Q: What does DFT (r2SCAN) give for Ra2InO3Cl (P4/nmm, No. 129)?
A: The electron effective mass is 0.33 m_e.

Task: estimate the DFT (r2SCAN) result for La2ScTaO7 (Imma, No. 74).
Answer: electron effective mass 1.60 m_e

Task: estimate the DFT (r2SCAN) result for YbTiSbO6 (P312, No. 149).
Answer: electron effective mass 18.00 m_e

Task: estimate the DFT (r2SCAN) result for Ca4PS2Br (P2/m, No. 10).
Answer: electron effective mass 0.45 m_e

Task: estimate the r2SCAN+rVV10 result for CsTl2In3Br6 (C2/m, No. 12).
Answer: electron effective mass 0.39 m_e

Task: estimate the r2SCAN+rVV10 result for Fr2NpBr6 (Fm-3m).
Answer: electron effective mass 8.30 m_e

Task: estimate the DFT (r2SCAN) result for Ca3Sm2UP6 (C2/m).
Answer: electron effective mass 7.10 m_e

Q: What does DFT (r2SCAN) give for Ca2VH6 (Fm-3m)?
A: The electron effective mass is 1.40 m_e.

Task: estimate the r2SCAN+rVV10 result for KTlPu2Cl8 (P2/m, No. 10).
Answer: electron effective mass 16.00 m_e

Q: What does r2SCAN+rVV10 give for KNaAgSb (P2_1/m, No. 11)?
A: The electron effective mass is 0.33 m_e.

Task: estimate the DFT (r2SCAN) result for Rb2NaIrO6 (Fm-3m, No. 225).
Answer: electron effective mass 1.20 m_e

Task: estimate the r2SCAN+rVV10 result for AuSCl5 (P21/c).
Answer: electron effective mass 3.70 m_e

Task: estimate the DFT (r2SCAN) result for Al2SiO5 (Pm, No. 6).
Answer: electron effective mass 0.46 m_e

Task: estimate the r2SCAN+U result for NaNdFeWO6 (P2_1, No. 4).
Answer: electron effective mass 12.00 m_e

Task: estimate the r2SCAN+rVV10 result for SmDyBr3 (C2/m, No. 12).
Answer: electron effective mass 1.70 m_e

Q: What does DFT (r2SCAN) give for MnRhVSe4 (P1, No. 1)?
A: The electron effective mass is 0.68 m_e.

Q: What does DFT (r2SCAN) give for CsK2In3F12 (R-3m, No. 166)?
A: The electron effective mass is 0.65 m_e.

Task: estimate the r2SCAN+rVV10 result for Pd(SO4)2·2H2O (P2_1/c, No. 14).
Answer: electron effective mass 13.00 m_e

Q: What does DFT (r2SCAN) give for Ag2O3 (Fdd2)?
A: The electron effective mass is 1.00 m_e.

Task: estimate the DFT (r2SCAN) result for Pr2Ta2O7Cl2 (C2/m).
Answer: electron effective mass 3.20 m_e

Task: estimate the r2SCAN+rVV10 result for lead chloroplatinate (PbPtCl6) (R-3m, No. 166).
Answer: electron effective mass 0.46 m_e

Q: What does r2SCAN+rVV10 give for BiAlSe3 (Ama2, No. 40)?
A: The electron effective mass is 0.45 m_e.

Q: What does DFT (r2SCAN) give for SmHoY2N4 (P2/m, No. 10)?
A: The electron effective mass is 0.20 m_e.

Task: estimate the r2SCAN+U result for LaFePoO6 (P-31c, No. 163).
Answer: electron effective mass 1.30 m_e

Task: estimate the DFT (r2SCAN) result for CaRh2TeO6 (R3, No. 146).
Answer: electron effective mass 1.50 m_e

Task: estimate the r2SCAN+rVV10 result for C8H9Cl2NO4 (P-1, No. 2).
Answer: electron effective mass 6.30 m_e

Task: estimate the DFT (r2SCAN) result for Na2Mn2VSe4 (C2/m, No. 12).
Answer: electron effective mass 4.50 m_e

Q: What does DFT (r2SCAN) give for Na3Mg2P5O16 (P2/c, No. 13)?
A: The electron effective mass is 0.56 m_e.

Task: estimate the DFT (r2SCAN) result for Ba3Lu2O5Te (P4/mmm, No. 123).
Answer: electron effective mass 0.52 m_e

Q: What does r2SCAN+rVV10 give for Th3P4-type Th3Sb4?
A: The electron effective mass is 0.31 m_e.

Task: estimate the r2SCAN+rVV10 result for Cs3InAs2 (Ibam, No. 72).
Answer: electron effective mass 0.22 m_e

Q: What does DFT (r2SCAN) give for Ba2BiGa11O20 (Cm, No. 8)?
A: The electron effective mass is 0.78 m_e.